First-principles data

r2SCAN on r2SCAN+rVV10 geometries run on NH₂- and NH-covered beta-phase Si₃N₄(0001) (6.0 and 6.0 per nm², respectively), surface N atom (bonded to 2 Si, and to Hf of the adsorbate; 1.5 Å below the adsorbate-free surface's top heavy atom) beside the adsorbed product of the step N-H* + HfI4 → N-HfI3* + HI, coverage 0.67 × 10¹⁴ cm⁻² (remark: the product may have lower forms) finished: ground-state Bader charge of N = -2.10 e, final-state Bader charge of N, including the core-hole charge = -1.61 e